Compound; Symmetry; Case; Functional; Result
Mg2Zn3Te5; I-4m2; +1.5% uniaxial strain along [110], other dimensions held; HSE12s; calculated E_g^dir 2.449 eV
TeYZr; P4/nmm; -; HISS; density of states N(E) averaged over approximately E_F ± 0.2 eV 0.398 states/eV per atom
wurtzite CdS; P63mc; -1% uniaxial strain along [0001]; PBEsol; lowest zone-centre optic mode frequency (negative when imaginary) 41.33 cm⁻¹
CuI₆Mg₂; C2/m; -; rVV10; volume per atom 33.1 Å^3/atom
NaMgBi; F-43m; -; rSCAN; volume per atom 29.9 Å^3/atom
CdLaY₄; P4/mmm; -; HSE06; calculated bandgap 0.00 eV
CaAu2P; Cm; -; HSE06; volume per atom 21.9 Å^3/atom
AgCl₆Na₂Sc; R-3; -; MACE-MPA-0 (machine-learned potential); Debye temperature derived from elastic moduli 206.0 K